* Al3 Hf3 Ir1 Si2 (space group P-62m, hexagonal): r2SCAN+D3(BJ) density of states within about 0.2 eV of the Fermi level 0.522 states/eV per atom
* Al5Se8, (001) film, about 10 Å thick, with S for the outermost Se: GGA-PBEsol density of states within about 0.2 eV of the Fermi level 0.263 states/eV per atom
* Ti4 W1 (space group P21/m, monoclinic): GGA-PBEsol density of states within about 0.2 eV of the Fermi level 1.561 states/eV per atom
* (001)-oriented Mo1 Ta5 W6 surface (space group Immm, orthorhombic), 13.5 Å film: DFT-LDA density of states within about 0.2 eV of the Fermi level 0.705 states/eV per atom
* (11-20)-oriented Ni1 Rh3 Ru4 surface (space group P-6m2, hexagonal), 4.0 Å film: HSE density of states within about 0.2 eV of the Fermi level 0.464 states/eV per atom, spin polarisation near the Fermi level 16.61 %, largest spin moment on one atom 1.262 μB
* (001)-oriented Cu2 In1 surface (space group Cmcm, orthorhombic), 8.5 Å film: HSE density of states within about 0.2 eV of the Fermi level 0.326 states/eV per atom
* Ge2 La1 Ni1 Ru1 (space group I-4m2, tetragonal): HISS density of states within about 0.2 eV of the Fermi level 0.268 states/eV per atom
* HfRhGe (space group P-62m): HSE density of states within about 0.2 eV of the Fermi level 0.447 states/eV per atom
* (100)-oriented Al2 Co2 Ni3 surface (space group C2/m, monoclinic), 11.2 Å film: r²SCAN density of states within about 0.2 eV of the Fermi level 0.612 states/eV per atom, spin polarisation near the Fermi level -44.17 %, largest spin moment on one atom 1.928 μB
* (100)-oriented Hf1 Pt7 surface (space group I4/mmm, tetragonal), 7.9 Å film: r²SCAN density of states within about 0.2 eV of the Fermi level 0.900 states/eV per atom
* (110)-oriented Ag1 In4 surface (space group I4/mmm, tetragonal), 9.3 Å film: r²SCAN (remark: doubtful) density of states within about 0.2 eV of the Fermi level 0.435 states/eV per atom
* Sb1 Y2 (space group P4/nmm, tetragonal): HISS+SOC density of states within about 0.2 eV of the Fermi level 0.643 states/eV per atom
* WTi3O8 (space group Immm), (001) surface, 10.0 Å film: HSE density of states within about 0.2 eV of the Fermi level 0.079 states/eV per atom, spin polarisation near the Fermi level 97.00 %, largest spin moment on one atom 1.077 μB
* (100)-oriented Ba8 Mg1 surface (space group I4/mmm, tetragonal), 14.2 Å film: GGA-PBEsol density of states within about 0.2 eV of the Fermi level 1.496 states/eV per atom
* S6 Sn2 Ta1 (space group C2/m, monoclinic), freestanding sheet, 1 layer: GGA-PBEsol density of states within about 0.2 eV of the Fermi level 0.177 states/eV per atom
* Ge1 Ru2 Ta1 (space group I4/mmm, tetragonal): r2SCAN+SOC density of states within about 0.2 eV of the Fermi level 0.355 states/eV per atom, mean Fermi velocity 5.149 10⁵ m/s
* (100)-oriented In1 La1 Mg1 Zn2 surface (space group I-4m2, tetragonal), 4.4 Å film: HSE density of states within about 0.2 eV of the Fermi level 0.761 states/eV per atom
* (11-20)-oriented As1 C1 Ti2 surface (space group R-3m, rhombohedral), 4.8 Å film: r²SCAN density of states within about 0.2 eV of the Fermi level 0.498 states/eV per atom
* (11-20)-oriented Nb2 Ta6 Ti1 surface (space group P-3m1, trigonal), 4.6 Å film: HSE density of states within about 0.2 eV of the Fermi level 1.108 states/eV per atom
* Co2 Y3 (space group P-3m1, trigonal): OFR2 density of states within about 0.2 eV of the Fermi level 0.661 states/eV per atom
* (10-10)-oriented Al5 Pd1 Y3 surface (space group P-62m, hexagonal), 6.0 Å film: r²SCAN density of states within about 0.2 eV of the Fermi level 0.975 states/eV per atom
* Pd4Au4Ag (space group I4/mmm), (100) surface, 4.2 Å film: rev-vdW-DF2 (remark: doubtful) density of states within about 0.2 eV of the Fermi level 0.977 states/eV per atom
* LaPtAuAl2 (space group P4/nmm), (100) surface, 8.7 Å film: MS-B86bl density of states within about 0.2 eV of the Fermi level 0.629 states/eV per atom
* (110)-oriented Fe1 Ta5 surface (space group P4/mmm, tetragonal), 4.5 Å film: vdW-DF-cx (remark: doubtful) density of states within about 0.2 eV of the Fermi level 1.071 states/eV per atom